1. monoclinic WReS3Te (space group P21/m): r2SCAN+rVV10 average of the 6 shortest interatomic distances from the Re site 2.496 Å
2. TaWReP3 (space group Cm): r²SCAN average of the 6 shortest interatomic distances from the Re site 2.463 Å
3. monoclinic ordered ReS0.25Te1.75 (space group Cm): rev-vdW-DF2 average of the 6 shortest interatomic distances from the Re site 2.699 Å
4. monoclinic HfReSe4 (space group P2/m): PBE+D3(BJ) average of the 6 shortest interatomic distances from the Re site 2.555 Å
5. monoclinic NbReSe2Te2 (space group P2/m): rev-vdW-DF2 average of the 6 shortest interatomic distances from the Re site 2.676 Å